Computed values

ZrO₂:Gd (Pca2₁, 18.8% cation-site substitution, 4.69% of O sites vacant for charge balance), cell and ions relaxed to zero stress, single Zr₂₆Gd₆O₆₁ SQS cell, single-domain state, 1 along the long axis, 3 along P measured from the fluorite phase
functional: r2SCAN+rVV10
remark: not checked against measurements; the polar phase is strongly distorted; a more distorted form of the stress-free polar phase is lower; linear only in small strains; functionals disagree widely
piezoelectric stress constant e33: -0.40 C m⁻²

Ta (Im3̄m), oxygen interstitial at an edge dislocation with Burgers vector b = 1/2⟨111⟩, 1/2⟨111⟩(110) slip system, dislocation line along ⟨112⟩, one defect every 8.0 Å along the dislocation
functional: DFT (PBEsol)
nearest-neighbor distance of O at the dislocation core: 2.11 Å
Loewdin partial charge of the oxygen atom at the dislocation core: -0.50 e
lowest-energy site to core center distance: 3.1 Å
excess Voronoi volume of its most stable site in the clean dislocation core: 2.5 %

gaseous Ir(OH), name: hydroxoiridium
functional: CCSD(T)//ωB97X-D3(BJ)
remark: not checked against measurements; not a one-electron transition, so may not be a spectrum's first strong band
IE_v: 8.78 eV
vertical electron affinity (VEA): 1.35 eV

initially clean monoclinic ZrO₂(1̄11) with 5.3 HCl per nm² adsorbed, periodic surface cell, 1.33 nm² in area
functional: r2SCAN+rVV10
remark: a rebuilt layer, which a real surface needn't reach
mean Bader charge per added hydrogen atom bonded to 1 O: 0.63 e
mean H-O bond length for added H bonded to 1 O: 0.980 Å

bare (110) face of RuAl, O atom (bonded to C and Si, and to Ru of the surface) of intact adsorbed SiMe3(OMe), adsorbate coverage of 1.00 per nm²
functional: PBEsol ΔSCF on r2SCAN+rVV10 geometries
remark: its lab check passed, but had no case like this; at best metastable, as a reacted form is lower
O 1s core-level binding energy relative to E_F (calibrated against one experimental peak): 532.72 eV

Si₃Ge (P-4m2) at a substitutional Ga doping level of 1.5×10²¹/cm³ (4.17% of Si positions), ordered alloy, periodic array of neutral dopants, site beside 2 Si and 2 Ge, at the undoped r2SCAN lattice, site symmetry mm2
functional: DFT (r2SCAN)
remark: not checked against measurements; another form is close in energy, and other methods may prefer it
spin-orbit-induced change in the band-filling energy E_v − E_F of the undoped host at equivalent rigid-band hole doping: 0.037 eV

(0001)-cut slab of B4 (wurtzite, P63mc) ZnO with 6 cationic layers and vacuum on both sides, 2×2 slab, F⁻ on the positive side and H⁺ on the negative side, each at a coverage of 2 per 36 Å²
functional: r2SCAN+rVV10
remark: not checked against measurements; rough, as the bare film leaves this phase
ΔE per surface charge pair added by HF uptake, vs. the bare slab (negative if favorable): -3.148 eV

N on O's site in amorphous Ga-Zn oxide (Ga:Zn = 1:1), charge 0, with N bonded to Ga at 1.89 Å, Zn at 1.96 Å, Zn at 2.05 Å, Zn at 2.24 Å
functional: DFT (r2SCAN)
remark: a learned potential made the glass
q_Bader of that N: -1.23 e

180° ferroelectric domain wall lying in the (112̄0) plane of wurtzite Ga₀.₉₃₃Sc₀.₀₆₇N, armchair-type inversion domain boundary, one disorder realization with 240 sites
functional: r2SCAN+rVV10
remark: not checked against measurements
DW energy: 362 mJ/m²
mean barrier for uniform one-step translation of the domain wall without kinks or nuclei: 299 mJ/m²

the gas-phase reaction BCl2(NEtMe) → BCl2(NHMe) + C2H4
functional: ωB97M-V//PBE0-D3(BJ)
remark: not checked against measurements
single-step barrier height in enthalpy at 298 K: 343.8 kJ mol⁻¹
Gibbs free energy of activation at 298 K and 1 bar (one step): 340 kJ mol⁻¹
Gibbs free energy of activation at 500 K and 1 bar (one step): 338 kJ mol⁻¹
Gibbs free energy of activation at 700 K and 1 bar (one step): 335 kJ mol⁻¹

zinc-blende Si₀.₅Ge₀.₅, copper-for-silicon substitution (Cu(Si)), an ordered alloy, charge 0, spin 1/2, about Cs symmetry, nucleus: Ge with 1 Cu at 2.39 Å and 3 Si at 2.39 to 2.40 Å, with the most spin
functional: PBEsol on HSE06 geometries
remark: not the lowest state that a search found; not HSE06's ground state; probably depends on the cell's size; a mean over unlike nuclei or directions; sensitive to the k-mesh; rough, as it's sensitive to the k-mesh; the isotropic part lacks core polarization
⁷³Ge Fermi contact hyperfine interaction: -43.6 MHz
⁷³Ge dipolar hyperfine constant T (A∥ = a_iso + 2T): -8.23 MHz

AlHf (Cmcm), aluminum self-interstitial (Alᵢ)
functional: PBEsol + transition-state theory with r2SCAN vibrations
remark: the same calculation in r2SCAN missed its lab check on diffusion in compounds
log10 of the defect diffusion coefficient along the c axis in cm²/s at 300 °C: -13.7

gaseous FeH2(CO)2, name: dicarbonyldihydridoiron
functional: PBE0-D3(BJ)//ωB97X-D3(BJ)
remark: not checked against measurements
IE_v: 9.00 eV
AIE (cation rearranges): 6.57 eV
vertical electron affinity (VEA): 1.10 eV
adiabatic electron affinity (EA_a): 1.60 eV
anion vertical electron detachment energy (VEDE): 2.30 eV

amorphous InGaZnO₄ generated with a cooling rate of 270 K/ps, O atom (bonded to 2 Ga and 1 Zn; 2.90 Å from the defect) at an O vacancy (charge +2; the missing O was bonded to 1 In, 1 Ga and 2 Zn; nearest metals In at 2.2 Å, Ga at 2.4 Å, Zn at 2.4 Å, Zn at 2.5 Å and In at 3.6 Å)
functional: HSE06 on r2SCAN geometries
remark: such values missed their lab check; a learned potential made the glass
C_Q (e²qQ/h) of ¹⁷O: 5.41 MHz

amorphous 4:1:1 indium-gallium-zinc oxide, In atom (bonded to 5 O; to 6 O without the defect; 2.27 Å from the defect) at an O vacancy (charge 0; the missing O was bonded to 3 In and 1 Ga; nearest metals Ga at 1.5 Å, In at 1.8 Å, In at 2.3 Å, In at 2.8 Å and In at 3.8 Å)
functional: DFT (r2SCAN)
remark: such values missed their lab check, which had only other elements; a learned potential made the glass
C_Q (e²qQ/h) of ¹¹⁵In: -111 MHz
EFG tensor asymmetry: 0.31

Al₂Cu (I4/mcm), interstitial nitrogen diffusion, N surrounded by 2 Al and 2 Cu at the rate-determining saddle point for three-dimensional diffusion
functional: DFT (r2SCAN)
minimum N-Al distance: 1.79 Å
minimum N-Cu distance: 2.11 Å
distance from N to the nearest ideal Al lattice site: 1.43 Å
N jump distance: 4.24 Å